With r2SCAN+rVV10, we obtain for AgAu2I3 (C2221) an average volume per atom of 33 Å^3/atom.
With r2SCAN, we obtain for LuAuAl (P-62m, no. 189) a theoretical E<sub>g</sub> of 0.0 eV.
With r2SCAN, we obtain for SrIrAs (P2<sub>1</sub>3, no. 198) a total magnetic moment per atom of 0.0 Bohr magnetons per atom.
Calculations on ThIr<sub>2</sub>Al (R-3m, no. 166) with r2SCAN yield an energy relative to competing phases of 57 meV atom⁻¹ and a Fermi-level density of states of 0.49 per eV per atom.
With r2SCAN, we obtain for LiSr(CO<sub>3</sub>)F (P-6, no. 174) a maximum thickness-mode coupling k_t² for longitudinal bulk acoustic waves of 16.9 % and a largest e<sub>33</sub> over all crystal orientations of 1.38 C m⁻².
Calculations on Li<sub>2</sub>UO<sub>4</sub> (C2/m, no. 12) with r2SCAN yield a ΔE<sub>f</sub> of -2.9 eV/atom. As measured, Li2UO4 (Pnma) has a formation enthalpy of -1967.4 kJ/mol (298.15 K, solution calorimetry).
Calculations on Cr4ZnB4 (Immm) with r2SCAN yield a modulus of elasticity in shear of 175.8 GPa and a Young's modulus of 411 GPa.
Calculations on NaPbLaI<sub>3</sub>Br<sub>3</sub> (P3, no. 143) with PBE yield an average volume per atom of 41 Å^3/atom.
With r2SCAN with spin-orbit coupling, we obtain for LuAlF<sub>6</sub> (R-3, no. 148) a r2SCAN spin splitting at the valence band maximum of 0.000 meV, a Rashba parameter at the VBM (r2SCAN) of 0.00 eV Å, a CBM spin splitting (r2SCAN) of 0.000 meV, a r²SCAN conduction-band-edge Rashba constant of 0.00 eV Å and a valley splitting at the valence band maximum (r2SCAN) of 0.000 meV.
Calculations on SnWO4 (Pmmn) with r2SCAN yield a theoretical smallest direct band-gap energy E<sub>g</sub>,dir of 3.79 eV. Experimentally, SnWO4 (β, P213) has a band gap of 2.7 eV (approximate).
Calculations on Ba2PI (R-3m) with r2SCAN+rVV10 yield an electron effective mass for density of states calculations of 1.12 mₑ, a lightest principal electron mass of 0.46 mₑ, an electron effective mass in the heaviest direction of 0.48 mₑ, a vertical energy gap from the conduction band edge to the next band up of 2.06 eV, a hole density-of-states effective mass of 11.10 mₑ and a lowest hole effective mass in any crystal direction of 5.29 mₑ.
Calculations on Hg<sub>6</sub>Sb<sub>4</sub>O<sub>5</sub>Br<sub>8</sub> (C2/c, no. 15) with r2SCAN yield a total magnetic moment per atom of 0.0 Bohr magnetons per atom.
With HSE06, we obtain for double perovskite Ba<sub>2</sub>YSbO<sub>6</sub> a ΔE<sub>f</sub> of -2.8 eV/atom.
With r2SCAN+D4, we obtain for TaCCl (Pmmn, no. 59) a crystal density of 6.78 g/cm^3, an energy relative to competing phases of 239 meV atom⁻¹ and a Fermi-level density of states of 0.00 per eV per atom.
With r2SCAN, we obtain for KIO<sub>3</sub> (Pnma, no. 62) a total magnetic moment per atom of 0.0 Bohr magnetons per atom.
With PBEsol, we obtain for Li2TbIn (Fm-3m) (remark: 4f moments left out) a total magnetic moment per atom of 0.0 Bohr magnetons per atom.
With HSE06, we obtain for βII-Li<sub>2</sub>ZnSiO<sub>4</sub> a theoretical smallest direct band-gap energy E<sub>g</sub>,dir of 5.91 eV.
Calculations on KPt2Al2 (I4/mmm) with r2SCAN+rVV10 yield a total magnetic moment per atom of 0.0 Bohr magnetons per atom.
With r2SCAN, we obtain for K<sub>4</sub>Mg<sub>4</sub>H<sub>3</sub>F<sub>9</sub> (Pm-3n, no. 223) a fully quasi-harmonic mean linear thermal expansivity at T = 300 K computed with r2SCAN of 20.9 10⁻⁶/K and a degree of cancellation of the positive thermal expansivity contribution by negative-γ phonon modes at T = 300 K (r2SCAN meta-GGA) of 0.0 %.
With PBEsol, for the best-conducting or the mean polarisation, we obtain for LuZnSi (P-6m2, no. 187) (wavelength: 633, thickness: 10) a lowest plasmon energy (best-conducting or mean polarization) of 15.22 eV and a photon energy at which the interband ε<sub>2</sub> reaches 1 for the best-conducting or the mean polarization of 0.69 eV.
With r2SCAN, we obtain for CsTa(BO3)2 (R-3m) a theoretical smallest direct band-gap energy E<sub>g</sub>,dir of 3.40 eV.
Calculations on Li<sub>2</sub>LuNi (Cmcm, no. 63) with PBEsol yield a theoretical E<sub>g</sub> of 0.0 eV.
Calculations on BaPd<sub>2</sub>Al<sub>2</sub> (I4/mmm, no. 139) with r2SCAN yield an average volume per atom of 23 Å^3/atom.
With r2SCAN+rVV10, we obtain for Li2Si4O9 (P2) an average volume per atom of 14 Å^3/atom.